| crystal | symmetry | case | functional | result |
|---|---|---|---|---|
| BaUTe4 (100) | C2/m | 6.1 Å slab | GGA-PBEsol | DOS near EF (about ±0.2 eV) 1.217 states/eV per atom; spin polarization P close to the Fermi level 90.59 %; highest spin moment of any atom 2.170 Bohr magnetons |
| TiS2I2 | C2/m | 2D slab, 2-layer slab | DFT-LDA | E_vac − E_CBM 5.28 eV |